Computed values

compound; space group; system; theory; remark; result
In2CrTeO8; Cmmm, orthorhombic; -; PBEsol+DMFT; -; "maximum long-time d-shell magnetic moment in the paramagnetic phase 2.032 μB; largest unscreened (instantaneous) d-shell local moment 2.363 μB"
Ti3Ga(111) surface; Pm-3m, cubic; 9.2 Å thick layer; HISS; -; calculated electronic band gap 0.00 eV
SrS2O6; R3; -; SevenNet-0+D3(BJ) (machine-learned potential); -; E_form -1.85 eV/atom
ScTiN; Pnma, orthorhombic; -; HSE06; doubtful: it includes the strain energy of another functional's geometry; E_form -1.31 eV/atom
Rb2MoBr5I; I4mm; neutral Mo vacancy, 36-atom cell, from the pure elements; r²SCAN+rVV10; -; formation energy 3.60 eV
bixbyite In2O3; Ia-3; Lu substituting for In (site 1 of 2), 1 in 16; LDA; doubtful: it includes the strain energy of another functional's geometry; ΔE_sub -4.60 eV
FrK2NbO4; I-42m, tetragonal; -; PBEsol; -; "stiffness matrix element C33 33.07 GPa; stiffness matrix element C44 10.73 GPa; polycrystalline Poisson's ratio ν (Hill average) 0.352; vL (polycrystal) 3.234 km/s; transverse elastic wave velocity in the polycrystal 1.546 km/s; θD^el 186.1 K"
K4AgCl5(100) surface; I4, tetragonal; 9.5 Å thick layer; PBEsol+D3; -; electron affinity 1.71 eV
Mg2V2O7; C2/c, monoclinic; -; HSE06; -; "calculated largest gap near EF 4.835 eV; calculated highest occupied to lowest unoccupied eigenvalue gap 4.835 eV"
TaMo5Mn2Ru4; I4mm, tetragonal; -; HISS; doubtful: it includes the strain energy of another functional's geometry; formation energy referenced to the P4/mmm phases of Ta3MnRu2 and Mo3MnRu2 326.8 meV atom⁻¹
ScTi2Co3; P4/mmm, tetragonal; Fe_Co center (13-fold site), 1/12 substitution; PBEsol; -; ΔE_sub 0.14 eV
CoNi3Cu4; P-4m2, tetragonal; Pt_Co center, 1/4 substitution; LDA; doubtful: it includes the strain energy of another functional's geometry; ΔE_sub -0.63 eV
Hg3Zn2Se2Te3; Cm; (010) surface, 6.5 Å film; HSE06; -; electron affinity 3.82 eV
BiSbOS2; Cmc21; -; MACE-MPA-0 (machine-learned potential); -; cell volume per atom 22.9 Å³ per atom
Cs5CuBi2; R-3m, rhombohedral; Vac_Bi^× center, 32-atom supercell; r2SCAN; -; "average outward movement of the atoms coordinating the defect site 0.000 Å; maximum change in position of a host atom 0.376 Å"
Mn3Co; P6_3/mmc, hexagonal; Ni_Mn center, 1/18 substitution; LDA; doubtful: it includes the strain energy of another functional's geometry; ΔE_sub 0.21 eV
Ba3La4O9; R3, rhombohedral; -; HISS; -; "calculated largest gap near EF 5.059 eV; calculated highest occupied to lowest unoccupied eigenvalue gap 5.059 eV"
Rb4HfTe4; I-42m; -; r²SCAN+SOC; doubtful: it includes the strain energy of another functional's geometry; E_form -1.23 eV/atom
Ba6IrPt2; R-3, rhombohedral; -; r²SCAN+SOC; -; average DOS within approximately ±0.4 eV of the Fermi level 0.641 states/eV per atom
Sr3Pt4Ge2; C2/m, monoclinic; -; PBEsol; -; cell volume per atom 22.8 Å³ per atom
HfZrIr6B; F-43m, cubic; -; WC; -; average DOS within approximately ±0.4 eV of the Fermi level 0.379 states/eV per atom
Ca3Pt3Cu; Cmcm; neutral Ca vacancy (14-fold site), 42-atom cell, from the pure elements; PET-OMAD-S (machine-learned potential); -; formation energy 2.97 eV
AcZnAsO(100) surface; P4/nmm, tetragonal; 8.3 Å thick layer; HSE06; -; surface formation energy 0.83 J/m²
CdZn2SSe2; I-4m2, tetragonal; H_i^× center, supercell size: 30 atoms, reference: pure elements; r2SCAN; -; formation energy 2.11 eV
YSc2In3N6; Pmm2, orthorhombic; P_N center (site 3 of 6), 1/12 substitution; r2SCAN; -; "lattice constant a 3.344 Å; lattice parameter b 4.780 Å; c lattice constant 9.946 Å; mean distance between the dopant and its 6 nearest neighbours 2.519 Å; volume change per atom 5.347 %"
BaCaZnIn; F-43m; -; r²SCAN+SOC; -; average DOS within approximately ±0.4 eV of the Fermi level 0.697 states/eV per atom
Y2Cu2GeSn; P3m1, trigonal; Vac_Y^× center (site 1 of 2), supercell size: 24 atoms, reference: pure elements; HSE06; doubtful: it includes the strain energy of another functional's geometry; formation energy 3.82 eV
Ag3PSe4; Pmn21; Pd substituting for P, 1 in 4; LDA; doubtful: it includes the strain energy of another functional's geometry; ΔE_sub 0.94 eV
Zr2TaC2N; P3m1, trigonal; -; r²SCAN+SOC; -; average DOS within approximately ±0.2 eV of the Fermi level 0.276 states/eV per atom
YSc3Cu4; P4/mmm; Ta substituting for Sc (site 3 of 3), 1 in 12; PBEsol; -; ΔE_sub 1.17 eV
Ti4GeN3; P6_3/mmc, hexagonal; In_Ge center, 25% In-doped; BEEF-vdW; -; average DOS within approximately ±0.4 eV of the Fermi level 0.448 states/eV per atom
LaTa6Sn6; P6/mmm, hexagonal; Vac_Ta^× center, supercell size: 26 atoms, reference: pure elements; HSE06; doubtful: it includes the strain energy of another functional's geometry; formation energy 2.49 eV